First-principles data

At the r2SCAN level, Mn occupying Al sites at the coincidence-lattice interface of RuAl(110) against N-terminated TiN(111) (interfacial solute density of one atom per 1.64 nm², 13:21 surface cells in coincidence at 11.3°, TiN side strained by 1.7% and -1.2%) (remark: not checked against measurements; an idealized interface, with no sites tried inside the TiN; the host has moments that may be an artifact) shows an E_seg^surf for solute left on TiN after separation (reference: substitutional site in bulk RuAl, negative if bound) of 0.49 eV.